crystal; space group; case; method; remark; result
Cl6Cs2MnTl; Fm-3m, cubic; -; GGA-PBEsol; -; lowest optical phonon at the zone centre (negative if imaginary) 29.05 cm⁻¹
In2PAs; P4/mmm; (110) surface, 13.9 Å film; GGA-PBEsol; -; surface energy 0.46 J/m²
Ge8S3Se5; P1, triclinic; neutral S monovacancy (V_S) (site 1 of 2), 32-atom simulation cell; rVV10; -; "calculated widest gap near the Fermi level 0.539 eV; calculated gap between filled and empty levels 0.539 eV"
HLaO2; P21/m, monoclinic; -; MACE-MPA-0+D3(BJ) (machine-learned potential); -; volume 13.4 Å³ per atom
Y5NiAu4; P4/mmm; -; r²SCAN; -; calculated band gap 0.00 eV
BaO4; C2/c; -; HSE12s; -; calculated band gap 0.00 eV
HfTiNi2Si2; R3m; (11-20) surface, 4.0 Å film; GGA-PBEsol; -; surface energy 2.41 J/m²
CoIn8Y2; Cmmm, orthorhombic; -; HSE; -; density of states within about 0.4 eV of the Fermi level 0.332 states/eV per atom
AgAuIn4; P4/mmm, tetragonal; -; PET-MAD-S 1.6 (machine-learned potential); -; "elastic constant C44 16.02 GPa; Poisson's ratio (Hill average) 0.403; longitudinal speed of sound in a polycrystal 2.847 km/s; transverse speed of sound in a polycrystal 1.149 km/s; elastic Debye temperature 134.2 K"
AlGaK2Se4; C2, monoclinic; -; GGA-PBEsol; -; "longitudinal speed of sound in a polycrystal 2.832 km/s; transverse speed of sound in a polycrystal 1.563 km/s; elastic Debye temperature 168.5 K"
Ag3Mg2Sc3; P-1, triclinic; neutral Ag antisite on the Sc site (Ag_Sc) (next to 6 Ag, 4 Mg and 4 Sc), 32-atom supercell, elemental reference states; PET-OMat-S (machine-learned potential); -; formation energy 0.19 eV
PtSeTe; C2/m, monoclinic; -; HISS; -; density of states within about 0.4 eV of the Fermi level 0.225 states/eV per atom
CSbTi2 (11-20); R-3m, rhombohedral; slab thickness = 4.8 Å; r²SCAN; -; work function 4.17 eV
Ag3AlAu4; P4/mmm, tetragonal; -; GGA-PBEsol; -; volume 16.6 Å³ per atom
In3GaAl4N8; P3m1; neutral Li interstitial, 48-atom cell; r2SCAN+rVV10; doubtful; "net spin moment of the cell 0.125 μB; largest spin moment on one atom 0.009 μB"
STO (SrTiO3); Imma, orthorhombic; -; r²SCAN; -; "lattice constant a 5.522 Å; lattice constant b 7.805 Å; lattice constant c 5.530 Å"
CuSbTi (001); I4/mmm, tetragonal; slab thickness = 13.4 Å; vdW-DF2; -; density of states within about 0.2 eV of the Fermi level 0.881 states/eV per atom
BaCo2F6; P-31m, trigonal; -; GGA-PBEsol; -; largest spin moment on one atom 2.627 μB
F5NiY (110); C2/c, monoclinic; slab thickness = 10.1 Å; r2SCAN+rVV10; not the ground state; ionization potential 7.74 eV
MgVI4; -; neutral I vacancy (next to 2 Mg and 1 V) in a sheet, 36-atom cell, from the pure elements; SevenNet-l3i5 (machine-learned potential); -; formation energy 2.24 eV
GaB3P4; Amm2; -; PBEsol+D3; doubtful: it includes the strain energy of another functional's geometry; formation energy -0.11 eV per atom
MAX-phase CGeTi2; -; neutral C monovacancy (V_C), 32-atom simulation cell; r²SCAN; -; "mean outward shift of the defect site's first shell of neighbours 0.057 Å; largest shift of a host atom 0.058 Å"
Zn4RuO6; R-3c; -; optB88-vdW; doubtful; density of states within about 0.4 eV of the Fermi level 0.310 states/eV per atom
MgO6SSr2; Fm-3m, cubic; Ag on the Mg site (Ag_Mg), sublattice concentration 1/4; GGA-PBEsol; doubtful; "net spin moment of the cell 0.097 μB; largest spin moment on one atom 0.045 μB"
CN2Ti2V; I4mm, tetragonal; neutral vanadium monovacancy (v_V), 30-atom supercell, elemental reference states; vdW-DF2; -; formation energy 1.35 eV
Ga3NiRh2Zr3; P-62m, hexagonal; -; DFT-LDA; -; density of states within about 0.2 eV of the Fermi level 0.556 states/eV per atom
AgSeTeY; Cmm2, orthorhombic; neutral Se interstitial (Se_i), 32-atom simulation cell; HSE; -; "calculated widest gap near the Fermi level 1.335 eV; calculated gap between filled and empty levels 1.335 eV"
F8MgSb2; -; neutral F monovacancy (V_F) (site 3 of 3) in a sheet, 33-atom simulation cell; r²SCAN; doubtful; ionization potential 5.02 eV
HgSTeZn; P3m1, trigonal; neutral Te monovacancy (V_Te) (site 3 of 3), 36-atom supercell, elemental reference states; r²SCAN; doubtful; formation energy 0.75 eV
Si3Zr5; Fmmm, orthorhombic; Ga on the Si site (Ga_Si) (9-fold site), sublattice concentration 1/12; GGA-PBEsol; -; substitution energy 1.03 eV
Ge2LaLi; Pnma, orthorhombic; neutral Li monovacancy (V_Li), 32-atom simulation cell; r2SCAN+rVV10+SOC; -; density of states within about 0.4 eV of the Fermi level 0.249 states/eV per atom
GaIr2Mg2; P4/mbm, tetragonal; neutral Ga antisite on the Mg site (Ga_Mg), 40-atom simulation cell; r²SCAN; -; density of states within about 0.4 eV of the Fermi level 0.234 states/eV per atom